Simulation summary

A Sr_Ca center in PdCaF4 in #140 (substituted fraction x = 1/4) was studied in evGW@r2SCAN, where its theoretical E_LUMO − E_HOMO equals 6.265 eV. A V_Sn[0] center in Sn2Ca6O in #225 (calculated in a cell of 36 atoms) was studied in vdW-DF, where its theoretical E_LUMO − E_HOMO equals 0.000 eV. Within SCAN+rVV10, a P_B center in AlRh5Sc2B2 in #127 (substituted fraction x = 1/8) is found to have a theoretical E_LUMO − E_HOMO of 0.000 eV. Within evGW@r2SCAN, a Co_Bi center in rhombohedral Bi2Se3 in #166 (substituted fraction x = 1/14) (remark: doubtful) is found to have a theoretical E_LUMO − E_HOMO of 0.714 eV. Within DFT (r2SCAN), a neutral F interstitial in KAgRuF6 in P312 (27-atom cell) is found to have a theoretical E_LUMO − E_HOMO of 0.000 eV. A Cd_In center in InAsS in #11 (substituted fraction x = 1/8) was studied in hybrid DFT (HSE06), where its theoretical E_LUMO − E_HOMO equals 0.000 eV. Within hybrid DFT (HSE06), an Al_Sb[0] center (site 7 of 7) in ordered Ga0.875Al0.125As0.125Sb0.875 in #160 (calculated in a cell of 48 atoms) is found to have a theoretical E_LUMO − E_HOMO of 0.000 eV. In3SbTe6 in #11 was studied in BEEF-vdW, where its theoretical E_LUMO − E_HOMO equals 0.000 eV. ordered GeS0.4Se0.2Te0.4 in #8 was studied in AM05, where its theoretical E_LUMO − E_HOMO equals 0.000 eV. Within GW (G0W0@HSE06), a Cl_O center (2-fold site) in glaserite-type V2YK3O8 (4.17% Cl doping) is found to have a theoretical E_LUMO − E_HOMO of 4.037 eV. Within DD-r2SCANH, vanadium at the silicon position in zircon-type ZrSiO4 (substituted fraction x = 1/8) is found to have a theoretical E_LUMO − E_HOMO of 3.999 eV, a total spin moment per cell of 1 μ_B and a maximum atom-resolved spin moment of 0.781 μ_B. A V_Hf[0] center (site 1 of 2) in ordered Hf0.6Ti0.4Se2 in #164 (calculated in a cell of 45 atoms) was studied in HSE06+D3(BJ), where its theoretical E_LUMO − E_HOMO equals 0.000 eV.